Calculated properties

1. single gas-phase pair of neutral Si and Cs atoms, classical trajectories on the repulsive branch of the lowest potential curve found, at the stated c.m. energy: scalar-relativistic MP2 (remark: not checked against measurements) momentum-transfer cross section at 100 eV 4.74 Å², momentum-transfer cross section at 300 eV 2.66 Å²
2. an isolated pair of neutral He and V atoms, lowest electronic state found, classical scattering by the repulsive part of the potential, by centre-of-mass energy: scalar-relativistic MP2 (remark: not checked against measurements) momentum-transfer cross section at 100 eV 1.23 Å², momentum-transfer cross section at 300 eV 0.570 Å², momentum-transfer cross section at 1000 eV 0.217 Å², momentum-transfer cross section at 3000 eV 0.0698 Å²
3. single gas-phase pair of neutral Ne and In atoms, classical trajectories on the repulsive branch of the lowest potential curve found, at the stated c.m. energy: scalar-relativistic MP2 (remark: not checked against measurements) momentum-transfer cross section at 100 eV 3.46 Å², momentum-transfer cross section at 300 eV 2.03 Å², momentum-transfer cross section at 1000 eV 0.994 Å², momentum-transfer cross section at 3000 eV 0.466 Å²
4. single gas-phase pair of neutral Ti and Cd atoms, classical trajectories on the repulsive branch of the lowest potential curve found, at the stated c.m. energy: scalar-relativistic MP2 (remark: not checked against measurements) momentum-transfer cross section at 100 eV 4.27 Å², momentum-transfer cross section at 300 eV 2.58 Å², momentum-transfer cross section at 1000 eV 1.40 Å², momentum-transfer cross section at 3000 eV 0.719 Å²
5. an isolated pair of neutral Be and Re atoms, lowest electronic state found, classical scattering by the repulsive part of the potential, by centre-of-mass energy: scalar-relativistic MP2 (remark: not checked against measurements) momentum-transfer cross section at 100 eV 2.35 Å², momentum-transfer cross section at 300 eV 1.33 Å², momentum-transfer cross section at 1000 eV 0.624 Å², momentum-transfer cross section at 3000 eV 0.276 Å²
6. single gas-phase pair of neutral Ga and Re atoms, classical trajectories on the repulsive branch of the lowest potential curve found, at the stated c.m. energy: scalar-relativistic CCSD(T) (remark: not checked against measurements; less sure, as one determinant describes the pair poorly) momentum-transfer cross section at 100 eV 4.57 Å²
7. single gas-phase pair of neutral Cd and Xe atoms, classical trajectories on the repulsive branch of the lowest potential curve found, at the stated c.m. energy: scalar-relativistic ωB97M-V (remark: not checked against measurements) momentum-transfer cross section at 100 eV 5.70 Å², momentum-transfer cross section at 300 eV 3.66 Å², momentum-transfer cross section at 1000 eV 2.09 Å², momentum-transfer cross section at 3000 eV 1.12 Å²
8. single gas-phase pair of neutral H and O atoms, classical trajectories on the repulsive branch of the lowest potential curve found, at the stated c.m. energy: scalar-relativistic PBE0 (remark: not checked against measurements) momentum-transfer cross section at 100 eV 0.374 Å², momentum-transfer cross section at 300 eV 0.151 Å², momentum-transfer cross section at 1000 eV 0.0381 Å²
9. an isolated pair of neutral Na and In atoms, lowest electronic state found, classical scattering by the repulsive part of the potential, by centre-of-mass energy: scalar-relativistic CCSD(T) (remark: not checked against measurements) momentum-transfer cross section at 100 eV 3.59 Å², momentum-transfer cross section at 300 eV 2.15 Å², momentum-transfer cross section at 1000 eV 1.05 Å², momentum-transfer cross section at 3000 eV 0.496 Å²
10. an isolated pair of neutral Cl and Ar atoms, lowest electronic state found, classical scattering by the repulsive part of the potential, by centre-of-mass energy: scalar-relativistic PBE0 (remark: not checked against measurements) momentum-transfer cross section at 100 eV 3.43 Å², momentum-transfer cross section at 300 eV 1.98 Å², momentum-transfer cross section at 1000 eV 0.860 Å², momentum-transfer cross section at 3000 eV 0.370 Å²
11. an isolated pair of neutral Mg and Sb atoms, lowest electronic state found, classical scattering by the repulsive part of the potential, by centre-of-mass energy: scalar-relativistic CCSD(T) (remark: not checked against measurements; less sure, as one determinant describes the pair poorly; the basis may hold a barely bound electron too tightly) momentum-transfer cross section at 3000 eV 0.538 Å²
12. an isolated pair of neutral Kr and Zr atoms, lowest electronic state found, classical scattering by the repulsive part of the potential, by centre-of-mass energy: scalar-relativistic CCSD(T) (remark: not checked against measurements) momentum-transfer cross section at 100 eV 5.09 Å², momentum-transfer cross section at 300 eV 3.06 Å², momentum-transfer cross section at 1000 eV 1.58 Å², momentum-transfer cross section at 3000 eV 0.828 Å²